Simulation summary

When the etch step (*O)3Si(NH2) + HF(g) + NH3(g) → (*O)2SiF(NH2) + *OH + NH3(g) (HF breaking the Si-O back bond, with NH3 as the proton's relay) on α-cristobalite SiO2(101) with 4.9 NH2 per nm² (1.63 nm² cell) is calculated with HSE06-D3(BJ)//r²SCAN+rVV10 (remark: not checked against measurements; a better way to the gas may need less; the surface is metastable, as it has a lower form), the E_des of the gaseous product is 0.38 eV.